Calculated properties

Formula; Space group; Theory; Average volume per atom [Å3/atom]
tetragonal Pb2Pt4Si; I4/mmm; DFT (r2SCAN); 21.0
cubic BeCs2GeO4; F-43m; DFT (r2SCAN); 15.7
tetragonal FNTi; P4/nmm; r2SCAN+rVV10; 11.4
Y4Sn3; I-43d; DFT (r2SCAN); 28.7
hexagonal PtSnY; P-62m; DFT (r2SCAN); 21.6
hexagonal Mo2PbS6Zr; P63/mcm; DFT (r2SCAN); 21.4
orthorhombic PtSiTi; Pnma; DFT (r2SCAN); 14.8
orthorhombic Ba3CIr; Cmcm; r2SCAN+rVV10; 39.3